[Zr(C9H6NO)(OH)(H2O)4]²⁺ in aqueous solution, pentagonal bipyramidal, singlet, ligand bound by 1 phenolic O and 1 ring N; ligand, in any protonation state: 8-hydroxyquinolinate by ωB97M-V/SMD//B3LYP-D4 with 12 explicit outer waters => summed IAO partial charge of the outer waters 0.54 e